Simulation summary

GeO2 (P63/mmc) | r2SCAN | density 2.788 g/cm³ | mean distance to the nearest neighbour 1.717 Å | lattice constant a 5.606 Å | lattice constant c 9.157 Å | mean distance from the Ge site to its 4 nearest neighbours 1.717 Å [experimental value: GeO2 (tetragonal, P42/mnm): density 6.239 g/cm³ (298 K)]
intermetallic BaSrBi (No. 139), (001) plane strained biaxially by -2% | PBEsol | volume 38 Å³/atom
lithium bismuthate (LiBiO3) (No. 148) | MACE-MPA-0 (machine-learned potential) (remark: without LO-TO splitting) | highest zone-center phonon 558 cm-1
Cs2HgPBr6 (No. 123) | WC (remark: doubtful: it includes the strain energy of another functional's geometry) | formation energy -1.2 eV/atom